We ran r2SCAN on Y2Ir (#62) and found that its plasma frequency is 2.67 eV, its root-mean-square Fermi velocity is 2.58 ×10⁵ m/s, its ρ_0λ product is 19.0 ×10⁻¹⁶ Ω m², its lowest free-carrier plasma energy is 1.93 eV, its maximum plasma frequency is 3.51 eV and its ρ_0λ along the best axis is 11.5 ×10⁻¹⁶ Ω m².
We ran r2SCAN+U on AgCr3O9 (#20) and found that its magnetization M is 0.08 μB per atom.
When CsYSnCl6 (P312) is calculated with r2SCAN+rVV10 shifted to the HSE06 gap, the index of refraction at 589 nm for light polarized perpendicular to the c-axis is 1.81 and the refractive index n_c at 589 nm is 1.76.
We ran r2SCAN on Ba2PtAu2 (C2/m) and found that its Bader partial charge averaged over Ba sites is 1.32 e, its Bader partial charge averaged over Pt sites is -0.98 e and its Bader partial charge averaged over Au sites is -0.83 e.